Calculated properties

- Na$_4$OCl$_2$ (I4/mmm, #139): DFT (r2SCAN) mass density 2.16 g/cc, decomposition energy (negative if stable) 17 meV/atom, E$_{coh}$ per atom 3.16 eV atom⁻¹
- calcium zinc phosphide CaZn$_2$P$_2$ (P$\bar{3}$m1, #164): DFT (r2SCAN) net spin moment 0.00 μB/atom